When Cs3Rb2AuBi2 (R-3m) is calculated with PET-OMat-S (machine-learned potential), the heat of formation is -0.41 eV atom⁻¹.